| crystal | space group | system | method | remark | result |
|---|---|---|---|---|---|
| V₂RbCsAs₄ | F-43m | - | PBEsol | without LO-TO splitting | top optical phonon 359 cm⁻¹ |
| Sc3Zr | Pm-3m | - | HSE06 | - | volume 24.5 Å³ per atom |
| HgP₂ | P6₃/mmc | at 2 GPa | HSE06+D3(BJ) | - | density of states within about 0.2 eV of the Fermi level 0.041 states/eV per atom |
| Al₂Ga₂SrBa | P4mm | - | r²SCAN+SOC | - | volume 26.4 Å³ per atom |